Computed values

- Ca2VN3 (C2/c), carriers: holes: HSE06 without spin-orbit coupling, averaged at 300 K, over all directions HSE06 mean hole effective mass without spin-orbit coupling 1.40 m₀
- tetragonal barium trisulfide (P-42_1m), carriers: holes: HSE06 without spin-orbit coupling, averaged at 300 K, over all directions HSE06 mean hole effective mass without spin-orbit coupling 1.574 m₀